Compound & Space group & Functional & Wavenumber of the lowest optical phonon at the Γ point [cm^-1] & Frequency of the highest optical mode at q = 0 neglecting LO–TO splitting [cm^-1] \\
\hline
Au$_3$Ga$_2$Y & Pnma & r2SCAN & 4 & 248 \\